Relaxed structures from a DFT study of randomly placed In atoms on Rh sites in Rh (Fm-3m); 2.9 per 100 lattice sites

They can include metastable forms, forms that only their symmetry keeps from distorting, and reference structures, such as a clean host or a free molecule. Many lattices were held, and may come from another functional. Learned potentials proposed many of the starting structures, and made any amorphous part.

A periodic cell (6 In and 202 Rh atoms), relaxed in PBEsol with the lattice free:
208
Lattice="3.7911 -9.4758 9.4791 3.7887 -7.5871 -11.3805 13.2547 5.6828 0.003" pbc="T T T"
Rh 5.633 -7.546 -9.452
Rh 11.39 -5.676 -9.48
Rh 9.479 -3.777 -9.467
Rh 17.076 -3.765 -9.464
Rh 13.223 -3.749 -9.475
Rh 15.15 -1.905 -9.478
Rh 7.566 -5.638 -9.412
Rh 3.777 -7.579 -7.568
Rh 11.377 -7.59 -7.561
Rh 5.696 -5.679 -7.592
Rh 9.483 -5.682 -7.574
Rh 7.585 -3.771 -7.57
Rh 11.364 -3.787 -7.579
Rh 15.153 -3.775 -7.559
Rh 13.256 -1.896 -7.582
Rh 15.142 -0.001 -7.578
Rh 5.64 -9.487 -7.53
Rh 9.515 -9.493 -7.531
Rh 7.584 -7.549 -7.546
Rh 13.224 -5.693 -7.54
Rh 17.078 -5.711 -7.535
Rh 5.693 -11.386 -5.668
Rh 9.471 -11.379 -5.684
Rh 7.582 -9.481 -5.693
Rh 11.381 -9.483 -5.671
Rh 5.685 -7.592 -5.688
Rh 9.471 -7.586 -5.677
Rh 13.257 -7.59 -5.68
Rh 17.047 -7.593 -5.682
Rh 3.828 -5.7 -5.741
Rh 7.579 -5.679 -5.675
Rh 11.353 -5.694 -5.671
Rh 15.148 -5.697 -5.688
Rh 5.688 -3.792 -5.701
Rh 9.478 -3.795 -5.688
Rh 13.254 -3.8 -5.688
Rh 17.031 -3.804 -5.664
Rh 7.597 -1.911 -5.727
Rh 11.361 -1.903 -5.692
Rh 15.147 -1.924 -5.711
Rh 13.212 0 -5.729
Rh 3.827 -3.812 -3.855
Rh 5.74 -1.899 -3.856
Rh 7.591 -0.037 -3.859
Rh 9.471 -13.26 -3.796
Rh 7.572 -11.371 -3.798
Rh 11.355 -11.361 -3.79
Rh 15.157 -11.374 -3.796
Rh 5.696 -9.497 -3.789
Rh 9.478 -9.486 -3.793
Rh 13.256 -9.482 -3.79
Rh 17.047 -9.478 -3.788
Rh 3.83 -7.622 -3.783
Rh 7.58 -7.593 -3.796
Rh 11.366 -7.59 -3.783
Rh 15.151 -7.589 -3.791
Rh 18.936 -7.592 -3.786
Rh 5.683 -5.696 -3.802
Rh 9.483 -5.694 -3.794
Rh 13.258 -5.695 -3.791
Rh 17.042 -5.698 -3.785
Rh 7.583 -3.805 -3.803
Rh 11.349 -3.814 -3.791
Rh 15.15 -3.792 -3.792
Rh 9.47 -1.909 -3.798
Rh 13.218 -1.948 -3.794
Rh 11.368 -0.012 -3.798
In 15.137 -0.016 -3.802
Rh 13.204 1.926 -3.803
Rh 7.586 -17.044 -1.899
Rh 9.418 -15.098 -1.902
Rh 11.368 -13.269 -1.896
Rh 7.565 -13.242 -1.898
Rh 15.166 -13.205 -1.863
Rh 5.684 -11.378 -1.895
Rh 9.471 -11.373 -1.898
Rh 13.257 -11.367 -1.896
Rh 17.05 -11.365 -1.895
Rh 7.582 -9.484 -1.898
Rh 11.364 -9.476 -1.892
Rh 15.153 -9.474 -1.9
Rh 18.938 -9.474 -1.893
Rh 5.694 -7.597 -1.897
Rh 9.468 -7.588 -1.899
Rh 13.257 -7.586 -1.896
Rh 17.045 -7.586 -1.893
Rh 3.828 -5.704 -1.879
Rh 7.591 -5.716 -1.901
Rh 11.363 -5.7 -1.896
Rh 15.15 -5.694 -1.897
Rh 1.852 -3.812 -1.876
Rh 5.735 -3.845 -1.901
Rh 9.467 -3.806 -1.899
Rh 13.252 -3.809 -1.895
Rh 17.047 -3.804 -1.894
In 3.79 -1.953 -1.948
Rh 7.581 -1.891 -1.912
Rh 11.368 -1.937 -1.906
Rh 15.142 -1.948 -1.858
Rh 5.707 -0.014 -1.941
Rh 9.503 -0.05 -1.905
Rh 13.201 -0.028 -1.863
Rh 11.341 1.895 -1.891
Rh 13.248 3.789 -1.909
Rh 7.566 -15.143 0.002
Rh 9.469 -13.253 0.001
Rh 7.579 -11.366 -0.003
Rh 11.367 -11.369 -0.002
Rh 15.146 -11.339 0.012
Rh 5.682 -9.482 -0.005
Rh 9.476 -9.483 -0.004
Rh 13.262 -9.478 -0.001
Rh 17.053 -9.474 -0.001
Rh 3.794 -7.593 -0.002
Rh 7.585 -7.599 -0.005
Rh 11.364 -7.587 -0.005
Rh 15.149 -7.581 -0.008
Rh 18.938 -7.582 0.004
Rh 5.704 -5.707 0.011
Rh 9.476 -5.693 -0.004
Rh 13.255 -5.694 -0.003
Rh 17.046 -5.694 -0.007
Rh 3.789 -3.887 0.004
Rh 7.594 -3.817 -0.003
Rh 11.358 -3.804 -0.001
Rh 15.148 -3.816 0.008
Rh 1.821 -1.893 0.005
Rh 5.759 -1.924 0.007
Rh 9.461 -1.914 0
Rh 13.249 -1.924 0.003
Rh 11.342 -0.053 -0.018
Rh 7.565 -0.034 0.037
Rh 15.136 -0.028 -0.008
In 3.792 0.12 0.002
Rh 9.466 1.9 0.004
Rh 13.263 1.874 -0.03
Rh 5.709 1.97 0.048
Rh 11.369 3.836 -0.035
Rh 7.581 -13.262 1.888
Rh 5.683 -11.356 1.875
Rh 9.469 -11.369 1.891
Rh 13.262 -11.367 1.896
Rh 7.58 -9.478 1.887
Rh 11.367 -9.471 1.887
Rh 15.138 -9.475 1.876
Rh 5.687 -7.591 1.894
Rh 9.474 -7.58 1.889
Rh 13.257 -7.58 1.889
Rh 17.037 -7.581 1.887
Rh 3.785 -5.702 1.907
Rh 7.59 -5.713 1.888
Rh 11.367 -5.691 1.89
Rh 15.151 -5.686 1.887
Rh 1.835 -3.846 1.9
Rh 5.731 -3.846 1.905
Rh 9.472 -3.801 1.895
Rh 13.255 -3.799 1.895
Rh 17.04 -3.79 1.889
Rh 7.564 -1.931 1.925
Rh 11.36 -1.9 1.903
Rh 15.157 -1.925 1.896
Rh 13.275 -0.066 1.902
Rh 5.749 0.027 1.941
Rh 9.435 -0.049 1.904
In 11.361 1.889 1.912
In 3.786 -1.956 1.952
Rh 5.68 -13.229 3.739
Rh 7.581 -11.367 3.787
Rh 5.677 -9.477 3.777
Rh 9.477 -9.472 3.772
Rh 13.269 -9.475 3.784
Rh 3.789 -7.579 3.786
Rh 7.567 -7.572 3.764
Rh 11.37 -7.579 3.789
Rh 15.154 -7.58 3.765
Rh 5.681 -5.692 3.794
Rh 9.476 -5.68 3.779
Rh 13.258 -5.685 3.783
Rh 17.029 -5.685 3.766
Rh 3.784 -3.851 3.849
Rh 7.583 -3.803 3.802
Rh 11.365 -3.778 3.779
Rh 15.149 -3.792 3.792
Rh 9.463 -1.904 3.8
Rh 13.256 -1.906 3.799
Rh 11.359 -0.048 3.842
Rh 15.147 -0.02 3.808
Rh 5.639 -11.386 5.629
Rh 7.574 -9.437 5.639
Rh 9.438 -7.569 5.633
Rh 13.299 -7.579 5.645
Rh 11.367 -5.645 5.646
Rh 5.681 -7.577 5.68
Rh 3.79 -5.705 5.708
Rh 7.575 -5.665 5.666
Rh 15.145 -5.664 5.688
Rh 9.474 -3.788 5.688
Rh 13.263 -3.79 5.684
Rh 17.034 -3.786 5.665
Rh 11.363 -1.912 5.707
Rh 15.145 -1.896 5.688
Rh 5.619 -9.442 7.544
Rh 7.59 -7.531 7.526
Rh 3.775 -7.559 7.581
In 11.372 -7.573 7.567
Rh 9.437 -5.636 7.579
Rh 13.29 -5.635 7.582
Rh 15.166 -3.755 7.575

A periodic cell (6 In and 202 Rh atoms), relaxed in PBEsol with the lattice free:
208
Lattice="3.7884 -7.5776 -11.3725 -11.3656 3.792 -7.5839 7.5762 11.3704 -3.7935" pbc="T T T"
Rh -3.786 1.902 -20.848
Rh -1.91 3.81 -20.849
Rh -0.007 5.695 -20.845
Rh -5.701 -1.874 -18.953
Rh -3.792 0.006 -18.951
Rh -3.793 3.794 -18.958
Rh -0.012 3.795 -18.953
Rh -1.9 5.688 -18.962
Rh -0.01 7.586 -18.96
Rh -1.912 1.902 -18.94
Rh 1.873 5.699 -18.93
Rh -5.694 -3.783 -17.058
Rh -7.584 -1.894 -17.062
Rh -3.798 -1.889 -17.052
Rh -5.687 0.007 -17.061
Rh 1.896 0.007 -17.057
Rh -3.788 1.898 -17.066
Rh -0.009 1.901 -17.06
Rh 3.798 1.899 -17.05
Rh -1.899 3.798 -17.062
Rh 1.894 3.79 -17.059
Rh 5.683 3.794 -17.053
Rh -3.799 5.682 -17.071
Rh -0.008 5.684 -17.074
Rh 3.796 5.69 -17.063
Rh -1.918 7.582 -17.084
Rh 1.888 7.58 -17.065
Rh -0.02 9.476 -17.081
Rh -1.908 -0.002 -17.039
Rh -3.79 -3.793 -15.169
Rh -5.69 -1.893 -15.173
Rh -1.893 -1.877 -15.151
Rh 1.899 -1.887 -15.155
Rh -7.596 0.002 -15.192
Rh -3.79 0.004 -15.166
Rh 0.02 0.009 -15.177
Rh 3.793 0.003 -15.16
Rh -5.688 1.895 -15.178
Rh -1.897 1.902 -15.17
Rh 1.899 1.901 -15.166
Rh 5.688 1.898 -15.16
Rh -3.802 3.803 -15.194
Rh -0.003 3.783 -15.173
Rh 3.795 3.79 -15.166
Rh 7.583 3.787 -15.161
Rh 1.894 5.644 -15.211
Rh -1.9 5.674 -15.19
Rh 5.692 5.683 -15.171
Rh -3.799 7.578 -15.18
Rh -0.054 7.566 -15.218
Rh 3.823 7.59 -15.206
Rh -1.906 9.48 -15.169
Rh 1.86 9.468 -15.239
Rh -0.003 -3.779 -15.143
Rh -1.879 -3.788 -13.284
Rh 1.899 -3.78 -13.257
Rh -3.79 -1.927 -13.312
Rh 0.013 -1.89 -13.27
Rh 3.792 -1.876 -13.252
Rh -5.729 0.019 -13.331
Rh -1.852 -0.001 -13.311
Rh 1.896 0.006 -13.27
Rh 5.687 0.005 -13.267
Rh -7.573 1.892 -13.286
Rh -3.793 1.936 -13.318
Rh 0.006 1.902 -13.272
Rh 3.793 1.897 -13.272
Rh 7.574 1.898 -13.265
Rh -5.692 3.795 -13.284
Rh -1.909 3.774 -13.298
Rh 1.901 3.797 -13.278
Rh 5.698 3.778 -13.272
Rh 9.47 3.795 -13.27
Rh -0.035 5.643 -13.287
Rh 3.831 5.649 -13.277
Rh -3.8 5.679 -13.285
Rh 7.576 5.683 -13.272
Rh -1.896 7.538 -13.31
Rh -5.7 7.576 -13.286
In 1.897 7.575 -13.275
Rh 5.676 7.573 -13.273
Rh -3.842 9.477 -13.327
Rh -0.008 9.514 -13.335
Rh -1.913 11.433 -13.335
Rh -0.009 -5.685 -13.25
Rh 3.787 -7.576 -11.37
Rh 1.89 -5.679 -11.371
Rh 0.015 -3.798 -11.368
Rh 3.792 -3.79 -11.372
Rh -1.851 -1.932 -11.378
Rh 1.896 -1.892 -11.375
Rh 5.685 -1.892 -11.37
Rh -7.58 0.007 -11.394
In -3.778 0.008 -11.394
Rh -0.001 0.006 -11.379
Rh 3.792 -0.003 -11.383
Rh -9.483 1.918 -11.404
Rh -5.72 1.929 -11.372
Rh -1.844 1.937 -11.39
Rh 1.901 1.896 -11.377
Rh 5.679 1.898 -11.376
Rh -7.59 3.813 -11.383
Rh -3.797 3.783 -11.386
Rh 0.022 3.8 -11.378
Rh 3.797 3.79 -11.381
Rh 7.576 3.79 -11.375
Rh -1.903 5.646 -11.423
Rh -5.704 5.686 -11.396
Rh 5.69 5.679 -11.378
Rh 9.461 5.688 -11.384
Rh -3.849 7.555 -11.405
Rh 0.014 7.553 -11.357
Rh 7.571 7.584 -11.381
Rh -5.673 9.479 -11.37
In -1.914 9.524 -11.427
Rh -3.837 11.426 -11.382
Rh -0.008 11.386 -11.363
Rh -1.892 13.261 -11.37
Rh 1.91 5.63 -11.342
Rh 3.829 7.567 -11.328
Rh 1.876 9.527 -11.342
Rh 1.9 -3.791 -9.477
Rh 0.009 -1.912 -9.495
Rh 3.786 -1.89 -9.485
Rh -5.723 -0.046 -9.491
Rh 1.901 -0.002 -9.487
Rh 5.677 0 -9.485
Rh -7.62 1.912 -9.524
Rh -3.756 1.943 -9.493
Rh 0.003 1.897 -9.47
Rh 3.804 1.894 -9.5
Rh -9.478 3.798 -9.474
Rh -5.703 3.816 -9.515
Rh -1.888 3.815 -9.481
Rh 1.921 3.764 -9.468
Rh 5.684 3.788 -9.488
Rh -3.834 5.64 -9.478
Rh 0.052 5.648 -9.478
Rh -7.572 5.695 -9.46
Rh 3.799 5.684 -9.474
Rh 7.573 5.686 -9.485
Rh -5.676 7.579 -9.476
Rh 1.895 7.585 -9.484
Rh 5.697 7.584 -9.468
Rh -3.849 9.5 -9.45
Rh 3.778 9.464 -9.471
Rh -3.742 -1.895 -9.442
Rh -1.842 0.006 -9.448
In -1.904 7.527 -9.419
Rh 0.052 9.499 -9.43
Rh -1.898 11.401 -9.435
Rh 1.909 11.356 -9.421
Rh -0.041 13.281 -9.429
Rh -1.874 -1.91 -7.579
Rh 1.897 -1.898 -7.595
Rh -3.748 -0.037 -7.594
Rh 0.017 -0.036 -7.608
Rh 3.793 -0.001 -7.592
In -5.677 1.905 -7.573
Rh -1.933 1.906 -7.611
Rh 1.941 1.896 -7.624
Rh 5.676 1.894 -7.593
Rh -7.624 3.828 -7.576
Rh -3.753 3.84 -7.564
Rh 0.012 3.82 -7.612
Rh 3.799 3.791 -7.582
Rh -5.697 5.677 -7.581
Rh 1.907 5.683 -7.581
Rh 5.67 5.685 -7.603
Rh 3.793 7.578 -7.581
Rh 7.561 7.585 -7.597
Rh 5.68 9.476 -7.577
Rh 0.003 11.377 -7.568
Rh 3.8 11.368 -7.565
Rh -1.874 5.653 -7.521
Rh -3.84 7.579 -7.531
Rh 0.047 7.57 -7.527
Rh -1.894 9.521 -7.541
Rh 1.909 9.462 -7.548
Rh 1.89 -3.79 -5.695
Rh 0.006 -1.885 -5.686
Rh -1.927 -0.042 -5.681
Rh 1.926 -0.035 -5.698
In 0.009 1.895 -5.681
Rh 3.772 1.897 -5.696
Rh -1.921 3.816 -5.651
Rh 1.935 3.832 -5.682
Rh -3.799 5.698 -5.679
Rh 0.016 5.676 -5.671
Rh 3.806 5.698 -5.684
Rh 1.915 7.58 -5.667
Rh 5.674 7.579 -5.686
Rh 3.792 9.479 -5.684
Rh 7.572 9.469 -5.678
Rh 5.683 11.369 -5.678
Rh -3.738 1.894 -5.636
Rh -5.681 3.833 -5.646
Rh -5.675 1.894 -3.795
Rh 3.792 3.798 -3.786
Rh 1.904 5.689 -3.782
Rh 3.79 7.583 -3.789
Rh 5.666 9.491 -3.787
Rh -0.006 -0.029 -3.748
Rh -1.915 1.901 -3.735
Rh 1.936 1.899 -3.749
Rh 0.011 3.833 -3.74
Rh -0.004 1.898 -1.901
Rh 1.898 3.797 -1.886

A periodic cell (6 In and 202 Rh atoms), relaxed in PBEsol with the lattice free:
208
Lattice="-0.0045 7.5782 11.3738 -0.0015 -11.3659 7.5816 15.1577 -0.0014 -0.0051" pbc="T T T"
Rh 11.351 0 -0.004
Rh 0.001 -1.893 1.806
In 3.851 -1.892 1.846
Rh 7.577 -1.896 1.896
Rh 11.326 -1.895 1.858
Rh 5.741 0.041 1.89
Rh 9.467 0.001 1.893
Rh 13.254 0.035 1.856
Rh 1.868 0.065 1.869
Rh 5.718 -5.682 3.788
Rh 9.455 -5.695 3.795
Rh 13.226 -5.645 3.828
Rh 15.148 -3.885 3.794
Rh 3.824 -3.849 3.818
Rh 7.581 -3.796 3.794
Rh 11.324 -3.827 3.791
In 1.827 -1.892 3.847
Rh 5.722 -1.893 3.833
Rh 9.477 -1.891 3.79
In 13.271 -1.897 3.787
Rh 7.584 0.008 3.793
Rh 11.329 0.041 3.792
Rh 3.816 0.06 3.818
Rh 15.14 0.099 3.795
Rh 1.907 1.91 3.796
Rh 5.718 1.893 3.794
Rh 9.46 1.909 3.791
Rh 13.222 1.891 3.792
Rh 5.7 -7.577 5.684
Rh 9.454 -7.583 5.698
Rh 13.25 -7.583 5.682
Rh 1.904 -7.54 5.741
Rh 3.803 -5.689 5.71
Rh 7.577 -5.681 5.695
Rh 11.352 -5.686 5.7
Rh 15.152 -5.684 5.701
Rh 1.89 -3.838 5.742
Rh 5.694 -3.789 5.691
Rh 9.469 -3.792 5.686
Rh 13.251 -3.81 5.739
Rh 3.834 -1.894 5.716
Rh 7.592 -1.894 5.696
Rh 11.323 -1.892 5.721
Rh 1.889 0.045 5.742
Rh 5.692 0.003 5.693
Rh 9.469 0.005 5.686
Rh 13.253 0.037 5.727
Rh 3.798 1.907 5.707
Rh 7.581 1.893 5.694
Rh 11.353 1.899 5.696
Rh 15.15 1.904 5.697
Rh 1.893 3.756 5.728
Rh 5.695 3.791 5.688
Rh 13.246 3.786 5.686
Rh 15.137 -1.893 5.791
Rh 1.893 -9.476 7.547
Rh 5.704 -9.465 7.592
Rh 9.472 -9.474 7.579
Rh 13.239 -9.46 7.574
Rh 3.801 -7.575 7.578
Rh 7.586 -7.575 7.576
Rh 11.35 -7.578 7.579
Rh 15.145 -7.577 7.576
Rh 1.894 -5.681 7.625
Rh 5.703 -5.684 7.573
Rh 9.468 -5.683 7.586
Rh 13.238 -5.696 7.583
Rh 3.803 -3.79 7.588
Rh 7.583 -3.794 7.585
Rh 11.343 -3.792 7.588
Rh 15.152 -3.794 7.593
Rh 1.913 -1.88 7.576
Rh 5.699 -1.894 7.59
Rh 9.452 -1.896 7.59
Rh 13.234 -1.9 7.593
Rh 3.801 0.008 7.591
Rh 7.582 0.004 7.584
Rh 11.355 0.003 7.586
Rh 15.144 0.008 7.593
Rh 1.89 1.899 7.606
Rh 5.692 1.894 7.576
Rh 9.469 1.898 7.576
Rh 13.255 1.909 7.59
Rh 3.798 3.791 7.582
Rh 7.581 3.787 7.573
Rh 11.355 3.793 7.575
Rh 15.151 3.794 7.578
Rh 1.897 -7.615 9.435
Rh 3.838 -5.685 9.449
Rh 15.113 -5.693 9.445
Rh 1.896 -3.756 9.443
Rh 3.798 -9.479 9.47
Rh 7.593 -9.454 9.466
Rh 11.356 -9.469 9.463
Rh 15.135 -9.457 9.463
Rh 5.691 -7.578 9.476
Rh 9.466 -7.576 9.477
Rh 13.25 -7.58 9.471
Rh 7.576 -5.684 9.48
Rh 11.355 -5.689 9.479
Rh 5.693 -3.79 9.475
Rh 9.466 -3.79 9.48
Rh 13.247 -3.809 9.459
Rh 3.793 -1.894 9.472
Rh 7.575 -1.897 9.47
Rh 11.356 -1.898 9.466
Rh 15.153 -1.897 9.467
Rh 1.908 0.003 9.466
Rh 5.691 0.003 9.473
Rh 9.453 0.001 9.462
Rh 13.252 0.009 9.481
Rh 3.805 1.882 9.46
Rh 7.577 1.898 9.472
Rh 11.35 1.897 9.468
Rh 15.151 1.899 9.469
Rh 1.891 3.781 9.468
Rh 5.693 3.782 9.469
Rh 9.471 3.783 9.469
Rh 13.248 3.79 9.459
Rh 3.787 5.68 9.485
Rh 7.602 5.683 9.455
Rh 11.358 5.681 9.479
Rh 15.14 5.68 9.461
Rh 13.23 -1.922 11.32
Rh 0.032 -0.007 11.324
Rh 11.32 -0.007 11.328
Rh 1.895 1.897 11.343
Rh 13.252 1.918 11.319
Rh 3.805 3.742 11.315
Rh 1.871 5.674 11.336
Rh 5.739 5.685 11.314
Rh 3.827 -7.623 11.374
Rh 7.58 -7.581 11.375
Rh 11.363 -7.58 11.371
Rh 15.109 -7.618 11.372
In 1.896 -5.699 11.365
Rh 5.678 -5.686 11.373
Rh 9.467 -5.687 11.367
Rh 13.262 -5.685 11.369
Rh 3.837 -3.751 11.366
Rh 7.575 -3.787 11.369
Rh 11.354 -3.796 11.366
Rh 15.113 -3.764 11.357
Rh 1.897 -1.907 11.377
Rh 5.713 -1.881 11.355
Rh 9.465 -1.902 11.367
Rh 3.796 -0.002 11.366
Rh 7.58 -0.004 11.366
Rh 5.689 1.888 11.367
Rh 9.468 1.896 11.362
Rh 7.579 3.785 11.362
Rh 11.352 3.79 11.363
Rh 15.149 3.782 11.356
Rh 9.454 5.685 11.351
Rh 13.241 5.685 11.359
Rh 3.834 -1.888 13.229
Rh 15.144 -1.933 13.218
Rh 1.886 0.037 13.226
Rh 1.883 3.749 13.237
Rh 13.253 3.741 13.222
Rh 9.47 -7.574 13.264
Rh 3.831 -5.685 13.301
Rh 7.581 -5.68 13.257
Rh 11.357 -5.682 13.262
Rh 15.106 -5.69 13.298
Rh 1.905 -3.801 13.264
Rh 5.693 -3.788 13.267
Rh 9.455 -3.804 13.263
Rh 13.249 -3.785 13.262
Rh 7.578 -1.895 13.271
Rh 11.318 -1.935 13.266
Rh 5.689 0.004 13.262
Rh 9.472 -0.004 13.263
In 13.244 0.001 13.262
Rh 0.02 1.91 13.255
Rh 3.795 1.903 13.26
Rh 7.595 1.877 13.255
Rh 11.313 1.927 13.257
Rh 5.734 3.746 13.257
Rh 9.448 3.803 13.263
Rh 1.893 -5.674 15.155
Rh 5.714 -5.696 15.176
Rh 9.468 -5.683 15.16
Rh 13.228 -5.697 15.177
Rh 3.833 -3.827 15.165
Rh 7.577 -3.788 15.158
Rh 11.356 -3.793 15.159
Rh 15.107 -3.825 15.16
In 1.895 -1.887 15.163
Rh 5.679 -1.891 15.155
Rh 9.464 -1.899 15.161
Rh 13.26 -1.933 15.19
Rh 3.828 0.046 15.164
Rh 7.578 0.003 15.162
Rh 11.32 0.001 15.202
Rh 15.149 0.041 15.206
Rh 1.909 1.884 15.165
Rh 9.47 -3.783 17.05
Rh 1.887 -3.814 17.085
Rh 5.694 -3.785 17.052
Rh 13.243 -3.798 17.07
Rh 3.834 -1.878 17.071
Rh 7.573 -1.898 17.055
Rh 11.352 -1.899 17.056
Rh 15.107 -1.897 17.087
Rh 7.583 -3.784 18.947
Rh 15.144 -3.784 18.944
Rh 3.801 -3.745 18.904
